First-principles data

At the HSE06 level, the N_O-Mg_Zr associate in monoclinic O2Zr (charge +2, spin 1/2, on the O site with 3 Zr at a mean 2.09 Å, about C1 symmetry, nucleus: Zr with 7 O at 2.05 to 2.29 Å, 3.09 Å from the atom with the most spin) (remark: the isotropic part is numerically unsure by about 3 MHz; the isotropic part lacks core polarization) shows an isotropic ⁹¹Zr hyperfine coupling a of -15.2 MHz. According to PBEsol on HSE06 geometries, F on O's site next to F on O's site in HfZrO4 [Pc] (polar orthorhombic phase, Hf and Zr in alternate (001) planes, charge +1, spin 1/2, on the O site with 1 Hf and 2 Zr at a mean 2.11 Å and the O site with 2 Hf and 1 Zr at a mean 2.11 Å, about C1 symmetry, nucleus: Zr with 7 O at 2.03 to 2.30 Å, 3.47 Å from the atom with the most spin) (remark: hardly checked against measurements for such a metal; this charge is never the stable one; much of the isotropic part may be the PAW potential's error; the isotropic part is numerically unsure by about 3 MHz; the orbital term is left out, and may be large; the isotropic part lacks core polarization) has an isotropic ⁹¹Zr hyperfine coupling a of -4.54 MHz.